Calculated properties

Calculations on aragonite-type praseodymium borate (temperature: 1600) with PET-OMat corrected by r2SCAN, by classical dynamics yield a mean CLTE, 300 K to 1600 K (MD, DFT-corrected potential) of 16.2 ×10⁻⁶ K⁻¹.